Computed values

We ran DFT (PBEsol) on Ti3Co5Al4 [Pmm2] (+3% biaxial strain in the (010) plane) and found that its lattice constant a is 2.945 Å, its lattice constant b is 3.974 Å, its lattice constant c is 13.47 Å, its density is 5.755 g/cm³, its mean distance to the nearest neighbour is 2.502 Å and its shortest distance from Al to its first shell of neighbours is 2.473 Å. When In4Cu4Pb3Mg3 [Cm, No. 8] (ordering with Cm symmetry, 88% of pairs unlike) is calculated with PET-OMAD-S (machine-learned potential), the volume is 20.8 Å³/atom. We ran revTPSS on CsLiLaRuO6 [F-43m] and found that its theoretical band gap is 0.00 eV. When Zn2NiCo11Ru2 [I4/mmm, No. 139] ((001) biaxial strain, ε = +1%) is calculated with DFT (PBEsol), the lattice constant a is 5.054 Å, the lattice constant c is 13.84 Å, the density is 9.771 g/cm³, the mean distance to the nearest neighbour is 2.479 Å, the shortest distance from Zn to its first shell of neighbours is 2.495 Å and the longest distance from Zn to its first shell of neighbours is 2.527 Å. When RuO4 [C2/c, No. 15] (at p = 1.5 GPa) is calculated with DFT-LDA, the theoretical smallest direct gap is 2.139 eV. We ran evGW0@r2SCAN on AuCdF5 [P-1, No. 2] and found that its theoretical band gap is 6.49 eV. We ran DFT (PBEsol) on BiPd12Y2As [I4/mmm, No. 139] and found that its theoretical band gap is 0.00 eV. When Mg3Cd2S3Se2 [Imm2, No. 44] is calculated with TASK, the theoretical band gap is 3.55 eV. We ran PET-MAD-S 1.6 (machine-learned potential) on CuCd7 [Cmmm, No. 65] (remark: without LO-TO splitting) and found that its highest zone-center phonon frequency is 163 cm-1. We ran HSE06 hybrid DFT on Y3AsOS2 [C2/m, No. 12] and found that its theoretical band gap is 0.33 eV. We ran EAM (force field) on CuAgNi4 [Amm2, No. 38] (remark: without LO-TO splitting) and found that its highest zone-center phonon frequency is 259 cm-1. We ran MS-PBEl on VMnFeIn [F-43m] (on the lattice of VMnFeAl) (remark: doubtful) and found that its net magnetic moment is 0.24 μB/atom. When HgF [I4/mmm] (at 0.5 GPa) is calculated with rev-vdW-DF2 (remark: without LO-TO splitting), the highest zone-center phonon frequency is 331 cm-1. When YAlGeO5 [Pbam] (+2.25% shear strain between [100] and [001]) is calculated with r2SCAN meta-GGA (remark: doubtful), the hole mass (harmonic mean over directions) is 1.750 m_e. We ran PET-OMat-S (machine-learned potential) on Ni3ZrGe2 [P63/mmc, No. 194] and found that its lowest optical phonon at the zone centre (negative if imaginary) is 67.43 cm⁻¹. We ran DFT (PBEsol) on Ti3ZnLi2O8 [P213, No. 198] ((001) biaxial strain, ε = +0.8%) and found that its energy relative to the unstrained cell is 0.706 meV/atom and its mean in-plane stress, positive in tension is 1.371 GPa. We ran DFT (PBEsol) on Cu2BeGeS4 [Aem2, No. 39] (remark: doubtful: it relaxed to a cell whose proportions differ from the given one's by over 8%) and found that its onset of strong absorption (10 per μm) is 1.653 eV, its reflectance at 589 nm is 30.52 %, its refractive index at 589 nm is 3.164, its extinction coefficient at 589 nm is 0.936, its refractive index at 193 nm is 2.600 and its extinction coefficient at 193 nm is 1.710. When Nb5Se4 [I4/m, No. 87] is calculated with DFT (PBEsol), the bulk modulus is 128 GPa. We ran r2SCAN+D3(BJ) on Hf3SSe3Te2 [Cm] (-0.8% biaxial strain in the (100) plane) and found that its lattice constant a is 14.34 Å, its lattice constant b is 3.775 Å, its lattice constant c is 9.239 Å, its density is 7.374 g/cm³, its mean distance to the nearest neighbour is 2.659 Å and its shortest distance from S to its first shell of neighbours is 2.524 Å. We ran HSE06 hybrid DFT on Al7Sb5As2 [R3m, No. 160] (at p = 4.5 GPa) and found that its change in volume is -6.282 %. When NiFe2B [I-4, No. 82] (under uniaxial strain of +3% in the [100] direction) is calculated with HSE06 hybrid DFT, the density of states within about 0.4 eV of the Fermi level is 0.320 states/eV per atom, the spin polarisation near the Fermi level is -36.03 % and the largest spin moment on one atom is 3.165 μB. When Co3Fe [P-6m2, No. 187] is calculated with PBEsol+SOC, the density of states within about 0.2 eV of the Fermi level is 1.114 states/eV per atom, the largest spin moment on one atom is 2.173 μB and the largest orbital moment on one atom, in size is 0.076 μB. We ran RPA@PBEsol on MgMnRh2 [Fm-3m] (remark: not the ground state; doubtful: it includes the strain energy of another functional's geometry) and found that its formation energy is -0.37 eV/atom. When C3H9In [P42/n] (at 3 GPa) is calculated with mTASK (remark: doubtful), the hole mass (harmonic mean over directions) is 1.446 m_e.